First-principles data

| formula | case | method | remark | electron binding energy of occupied level 3, numbered downward from the highest with degenerate levels taken together [eV] |
|---|---|---|---|---|
| gaseous AsH3 | name: arsine | G0W0@ωB97X-D3(BJ)//ωB97X-D3(BJ) | not checked against measurements | 20.7 |
| gaseous GeS | name: germanium monosulfide | G0W0@ωB97X-D3(BJ)//ωB97X-D3(BJ) | not checked against measurements | 21.6 |